Calculated properties

| Compound | Symmetry | Case | Functional | Static dielectric constant |
|---|---|---|---|---|
| CuCNSe | P6_3mc | constrained to the CuCNS lattice | r2SCAN+D3(BJ) | 6.4 |